DFT results

compound & space group & system & experiment & theory & remark & result \\
\hline
rhombohedral ScGaAl2O6 & R3 & - & - & LDA & - & CBM effective mass 0.49 m_e \\
CrMn2O6 & Cmce & - & - & LDA+U & - & highest spin moment of any atom 3.035 μB \\
hexagonal ZrTiInN(11-20) surface & P-6m2 & d_slab = 6.4 Å & - & r2SCAN & - & WF 3.32 eV \\
monoclinic NbAl5 & C2/c & Zn dopant on an Al site (next to 10 Al and 2 Nb), 1-in-30 replacement & - & PBEsol & - & substitution energy 0.50 eV \\
rhombohedral YTeF & R-3m & neutral F vacancy defect, 24-atom supercell, elemental reference states & - & PBEsol & doubtful & E_form 4.71 eV \\
Mo4S5Se3 & Pm & - & - & LDA & - & V/N 18.0 Å³/atom \\
rhombohedral MnBi2S2Te2 & R3m & - & - & rev-vdW-DF2 & - & unit-cell edge length a 4.109 Å; c 39.09 Å; ρ_calc 6.906 g cm⁻³; avg. NN distance r_NN 2.822 Å; mean interlayer distance 13.03 Å \\
BiSbSTe2 & R3m & sheet, 1 layer & - & PBEsol+D3 & doubtful & ionization potential (IP) 6.06 eV \\
TiIn & P4/mmm & (110) surface, 8.4 Å film & - & PBEsol & - & surface formation energy 1.42 J m⁻² \\
HfGa2-type TiAl2 & - & - & a = 3.971 Å (η, HfGa2 type) & LDA & - & unit-cell edge length a 3.901 Å; c 23.93 Å \\
PdAu & - & (001) thin film, roughly 12 Å in thickness, corresponding to a {111} face of the cubic parent & - & LDA & doubtful & density of states within about 0.2 eV of the Fermi energy 0.793 states/eV per atom \\
La2Ti2O7 & Cmc21 & Sc substituting for Ti (site 2 of 2), 1 in 8 & - & r²SCAN+D3(BJ)-ATM & doubtful: it includes the strain energy of another functional's geometry & substitution energy 2.13 eV \\
SrCaAu4O8 & I-4 & - & - & WC & doubtful & reciprocal of the direction-averaged inverse hole effective mass 3.574 m_e \\
tetragonal LaMn2Ge2(101) surface & I4/mmm & d_slab = 11.3 Å & - & PBEsol & - & surface formation energy 1.65 J m⁻² \\
orthorhombic MnCo3(110) surface & Pmmm & d_slab = 4.0 Å & - & r2SCAN & doubtful: the cells may differ in a second way, such as a distortion that only some of them made, so their differences needn't come from the stated change & WF 4.34 eV \\
tetragonal Tl2AlInSe4(100) surface & I-42m & d_slab = 8.0 Å & - & r2SCAN & - & ionization potential (IP) 6.14 eV \\